{"formula": "SrMgAsH", "sg": "No. 129", "xc": "r²SCAN", "ΔEf [eV/atom]": -0.96}
{"formula": "BaAg2SiTeSe3", "sg": "Cm", "xc": "r2SCAN+rVV10 shifted to the HSE06 gap", "principal refractive index at 589 nm (6° from a)": 2.72, "refractive index along the b axis at 589 nm": 2.96, "refractive index at 589 nm approximately along c*": 3.04}
{"formula": "C7H8N6O2S", "sg": "No. 2", "xc": "r2SCAN+rVV10", "ΔEf [eV/atom]": -0.05}
{"formula": "YNi2Sb2", "sg": "No. 129", "xc": "r²SCAN", "bulk resistivity times mean free path along the axis where the product is largest [×10⁻¹⁶ Ω m²]": 26.6}